DFT results

- gas-phase dissociative ionization e⁻ + WOF4(OMe2) → WOF3(OMe2) + F⁺ + 2 e⁻: B2GP-PLYP-D3(BJ)//ωB97X-D3(BJ) (remark: not checked against measurements) thermodynamic energy threshold E_thr at 0 K 22.56 eV
- gas-phase dissociative electron attachment e⁻ + Se(tBu)Cl → Se(tBu)⁻ + Cl: CCSD(T)//ωB97X-D3(BJ) (remark: not checked against measurements) thermodynamic energy threshold E_thr at 0 K 0.77 eV
- gas-phase DI channel e⁻ + YCl₃(PH₃) → 2e⁻ + YCl₂(PH₃)⁺ + Cl: CCSD(T)//ωB97X-D3(BJ) (remark: not checked against measurements) thermodynamic energy threshold E_thr at 0 K 11.33 eV
- gas-phase DI channel e⁻ + MoO₂ClI → 2e⁻ + MoOClI⁺ + O: ωB97M-V//ωB97X-D3(BJ) (remark: not checked against measurements) thermodynamic energy threshold E_thr at 0 K 14.78 eV
- gas-phase dissociative ionization e⁻ + RhMe2 → RhMe + CH3⁺ + 2 e⁻: PBE0-D3(BJ)//ωB97X-D3(BJ) (remark: not checked against measurements; a ground state's spin is unsure) thermodynamic energy threshold E_thr at 0 K 12.31 eV
- reaction Au(C₂H₄)(g) + e⁻ → Au⁺(g) + C₂H₄(g) + 2e⁻: PBE0-D3(BJ)//ωB97X-D3(BJ) (remark: not checked against measurements) thermodynamic energy threshold E_thr at 0 K 9.84 eV
- gas-phase DI channel e⁻ + TaHCl₃ → 2e⁻ + TaCl₃⁺ + H: r2SCAN-D4//ωB97X-D3(BJ) (remark: not checked against measurements) thermodynamic energy threshold E_thr at 0 K 10.29 eV
- gas-phase dissociative electron attachment e⁻ + Mo(O)EtCl → MoOCl + C2H5⁻: B2GP-PLYP-D3(BJ)//ωB97X-D3(BJ) (remark: not checked against measurements; a ground state's spin is unsure) thermodynamic energy threshold E_thr at 0 K 3.07 eV